Computed values

La-Mg-Ni-Ga compound La₃Mg₃Ni₂Ga in P6̄2m, no. 189 by PBEsol → mean atomic volume 22 Å³/atom
LaNiIrGaGe (100) surface in P4/nmm, no. 129 by r²SCAN (remark: on (100), next to Ir) → dissociative adsorption barrier of gas-phase CH₄ (r2SCAN) 0.80 eV, dissociation barrier of adsorbed CH₄ (r2SCAN) 0.99 eV, E_TS for CH₄ dissociation in r2SCAN 0.80 eV, CH₄ dissociated-state energy with the fragments next to each other (r2SCAN meta-GGA) 0.24 eV